At the PBEsol+DMFT level, VPt in P4/nmm shows a max. long-lived d moment (PM state) of 0.248 μ_B, a max. instantaneous d moment of 1.887 μ_B and a quasiparticle mass renormalization of 1.271.
At the PBEsol+DMFT level, MnHfF6 in P-1 shows a max. long-lived d moment (PM state) of 4.913 μ_B and a max. instantaneous d moment of 4.921 μ_B.
At the PBEsol+DMFT level, RuCo3Y2P4 in C222 shows a max. long-lived d moment (PM state) of 0.337 μ_B, a max. instantaneous d moment of 1.435 μ_B and a quasiparticle mass renormalization of 1.458.
According to PBEsol+DMFT, PtVS3Te in P3m1 has a max. long-lived d moment (PM state) of 1.088 μ_B, a max. instantaneous d moment of 2.093 μ_B and a quasiparticle mass renormalization of 2.114.